DFT results

monoclinic K₈Ag₂Au₂Bi₃Sb (Cm, no. 8) was studied in DFT (PBE), where its average bond length from Sb to its 2 closest atoms equals 2.711 Å and its average bond length from Bi to its 2 closest atoms equals 2.795 Å.
Within DFT (PBE), orthorhombic SbAsTa₂O₈ (Pnn2, no. 34) is found to have an average bond length from Sb to its 2 closest atoms of 2.069 Å.